DFT results

Task: estimate the HSE06+D3(BJ) result for Pt3STeSe4 (space group P1, triclinic) (remark: doubtful: it relaxed to a cell whose proportions differ from the given one's by over 8%).
Answer: E_form -0.47 eV/atom

Q: What does AM05 give for Al6Co4NbTa (space group I4/mmm, tetragonal)?
A: The E_form is -0.50 eV/atom.

Task: estimate the HSE06 result for Hg4S2SeTe (space group P-4m2, tetragonal).
Answer: E_form -0.25 eV/atom

Q: What does HSE06 give for GaInSe3 (space group Cc, monoclinic)?
A: The E_form is -0.67 eV/atom.

Q: What does PBEsol give for GaZnAgS3 (space group Cm, monoclinic)?
A: The E_form is -0.61 eV/atom.

Task: estimate the PET-MAD-S 1.6 (machine-learned potential) result for ZnNb (space group P21/m, monoclinic).
Answer: E_form -0.10 eV/atom

Task: estimate the BLYP result for Zn4Si (space group I4/m, tetragonal).
Answer: E_form 0.23 eV/atom

Task: estimate the rev-vdW-DF2 result for Sr2SbAs5 (space group Cm, monoclinic) (remark: doubtful: it includes the strain energy of another functional's geometry).
Answer: E_form -0.54 eV/atom